Calculated properties

Crystal  Space group  Case  Method  Result
MgZn2O3  Cm  Cm order with 39% unlike pairs  PBE  volume 12.3 Å³ per atom
K5NCl2  P4/mmm, No. 123  -  PBE  formation energy -0.65 eV per atom